First-principles data

Calculations on AgIn (C2/m) (-2.4% biaxial strain in the (001) plane) with PBEsol (remark: without LO-TO splitting) yield a highest phonon wavenumber at q = 0 (without LO–TO splitting) of 163 1/cm. With PET-OMat-S (machine-learned potential), we obtain for PtAgRhAl (Pmmm) (remark: without LO-TO splitting) a highest phonon wavenumber at q = 0 (without LO–TO splitting) of 236 1/cm.